Within scalar-relativistic MP2, a free pair of neutral palladium and cesium atoms (lowest electronic state found, relative to the separated-atom limit) (remark: not checked against measurements) is found to have an interaction energy (2 Å apart) of 0.631 eV, an interaction energy (2.2 Å apart) of -0.983 eV and an interaction energy (2.4 Å apart) of -1.390 eV.
Within scalar-relativistic r2SCAN, a free pair of neutral oxygen and calcium atoms (lowest electronic state found, relative to the separated-atom limit) (remark: not checked against measurements) is found to have an interaction energy (0.8 Å apart) of 71.95 eV, an interaction energy (0.9 Å apart) of 40.30 eV, an interaction energy (1 Å apart) of 22.69 eV, an interaction energy (1.1 Å apart) of 12.46 eV, an interaction energy (1.2 Å apart) of 6.030 eV and an interaction energy (1.3 Å apart) of 1.680 eV.